Calculated properties

## TiTa₂WN₄ in P3m1
PBEsol results
bulk modulus: 348 GPa

## InTaO₄ in Cmmm, neutral vacancy on the tantalum sublattice, simulation box of 24 atoms
mTASK results
total spin magnetic moment of the cell: 5 μB
maximum site-projected spin moment: 0.930 μB

## Ir2CoNiAl4 in P4/mmm, Fe substituting for Ni, 1 in 4
PBEsol results
substitutional energy: 0.4 eV

## Hf2CSi in P63/mmc
PBEsol results
DOS within ~0.4 eV of EF: 0.339 states/eV per atom

## TaPd in P4/nmm, vanadium-on-tantalum substitution, 1 in every 16 substituted
r2SCAN results
substitutional energy: 0.5 eV

## YPtSi in Pnma, Lu substituting for Y, 1 in 8
optB88-vdW results
DOS within ~0.4 eV of EF: 0.405 states/eV per atom

## A15 Cr₃Ge, manganese-on-germanium substitution, 1 in every 8 substituted
r2SCAN+rVV10 results
substitutional energy: 1.0 eV

## CdAl4SbAs3Se in Pm
PBEsol results
electron band mass: 0.10 mₑ

## InAlPSb in P2221
PBEsol results
calculated largest gap near EF: 0.277 eV
calculated gap between the highest occupied and lowest unoccupied levels: 0.277 eV

## Fe2RhAu, (100) film, about 8 Å thick ({110} on the underlying tetragonal axes)
PBEsol results
electron work function: 4.9 eV

## CaPt₂Ga₂, slab model of the (100) surface, ~8 Å thick, indexed on the ordered crystal's axes, outermost Ca replaced by Ba
PBEsol results
average nearest-neighbor distance ⟨dNN⟩: 2.632 Å
out-of-plane distance between the outermost atoms: 6.610 Å
dNN between a substituted site and the rest of the film: 3.293 Å

## KSmS₂(112̄0) surface in R3̄m, slab thickness = 4.1 Å
PBEsol+SOC results
electron work function: 4.3 eV